Simulation summary

Calculations on tetragonal Mg2Ag3 intermetallic (I4/mmm) with r2SCAN yield a plasma frequency of 7.98 eV, a rms Fermi velocity of 12.5 ×10⁵ m/s, a resistivity times mean free path of 9.96 ×10⁻¹⁶ Ω m², a lowest plasma frequency of 7.67 eV, a highest plasma frequency of 8.13 eV and a resistivity times mean free path along best axis of 9.58 ×10⁻¹⁶ Ω m².

Calculations on rhombohedral Rb2K2ZnBi2 intermetallic (R-3m) with r2SCAN+rVV10 yield a field gradient Vzz (Bi) of 29.1 ×10²¹ V/m², a field gradient's asymmetry (Bi) of 0.00, a quadrupole coupling size (Bi) of 297 MHz and a highest NQR line (Bi) of 49.5 MHz.